First-principles data

* Ti$_2$SiGe [No. 187], (010) surface, t$_{film}$ = 5.2 Å: DFT-PBE work function 3.52 eV
* HfZrCl$_8$ [No. 3]: revPBE (remark: doubtful) hole mass (harmonic mean over directions) 2.139 m_e
* CrNiSe2 [P-3m1], N substituting for Se, 1 in 18: DFT-PBEsol density of states within about 0.4 eV of the Fermi level 0.619 states/eV per atom, spin polarisation near the Fermi level 37.67 %, net spin moment of the cell 19.9 μB, largest spin moment on one atom 2.556 μB
* Mo2SeTe3 [P3m1], As substituting for Te (site 1 of 3), 1 in 12: rev-vdW-DF2 lattice constant a 3.476 Å, lattice constant c 13.46 Å, mean distance from the doped site to its 3 nearest neighbours 2.586 Å, change in volume per atom -2.436 %